Simulation summary

Mg3Sc2SiO8 (Cm), Vac_Mg^0 defect (site 2 of 3), supercell of 28 atoms / HSE06 hybrid DFT / mean outward relaxation of the nearest neighbours around the defect: 0.109 angstrom / maximum host-atom displacement: 0.191 angstrom
ScCoNiGe2 (I-4m2), Sc_Ge^0 defect, supercell of 25 atoms / r2SCAN meta-GGA / mean outward relaxation of the nearest neighbours around the defect: 0.131 angstrom / maximum host-atom displacement: 0.193 angstrom
LaHfCo10 (Pmmm), neutral Co vacancy (site 2 of 5), 24-atom cell / r2SCAN meta-GGA / mean outward relaxation of the nearest neighbours around the defect: 0.034 angstrom / maximum host-atom displacement: 0.058 angstrom
Mg3RhPd2Ga3 (P-62m), Rh_Mg^0 defect, supercell of 27 atoms / r2SCAN meta-GGA / mean outward relaxation of the nearest neighbours around the defect: -0.093 angstrom / maximum host-atom displacement: 0.363 angstrom
Pd3Te2 (R32), Vac_Pd^0 defect, supercell of 35 atoms / r2SCAN meta-GGA / mean outward relaxation of the nearest neighbours around the defect: -0.025 angstrom / maximum host-atom displacement: 0.059 angstrom
SrMg2AuGa (I4mm), Au_Ga^0 defect, supercell of 25 atoms / r2SCAN meta-GGA / mean outward relaxation of the nearest neighbours around the defect: 0.038 angstrom / maximum host-atom displacement: 0.082 angstrom
Sr3FeCu2O9 (P-3), Vac_Cu^0 defect, supercell of 45 atoms / r2SCAN meta-GGA / mean outward relaxation of the nearest neighbours around the defect: 0.134 angstrom / maximum host-atom displacement: 0.166 angstrom
H2Pb3O3I2 (P-1), neutral H vacancy, 40-atom cell / r2SCAN meta-GGA / mean outward relaxation of the nearest neighbours around the defect: 0.252 angstrom / maximum host-atom displacement: 0.376 angstrom
CaCuIn (P31m), Cu_In^0 defect, supercell of 27 atoms / r2SCAN meta-GGA / mean outward relaxation of the nearest neighbours around the defect: -0.059 angstrom / maximum host-atom displacement: 0.084 angstrom
MgScIr4Ga2 (P4/mmm), Ga_Mg^0 defect, supercell of 32 atoms / r2SCAN meta-GGA / mean outward relaxation of the nearest neighbours around the defect: -0.051 angstrom / maximum host-atom displacement: 0.051 angstrom
ordered WS1.5Se0.5 (Imm2), Se_W^0 defect (next to 4 S and 2 Se), supercell of 24 atoms / r2SCAN+D3(BJ) / mean outward relaxation of the nearest neighbours around the defect: 0.067 angstrom / maximum host-atom displacement: 0.118 angstrom
In2GaTe2Se (I4mm), Vac_Te^0 defect (next to 4 Ga and 2 In), supercell of 30 atoms / r2SCAN meta-GGA / mean outward relaxation of the nearest neighbours around the defect: -0.526 angstrom / maximum host-atom displacement: 2.932 angstrom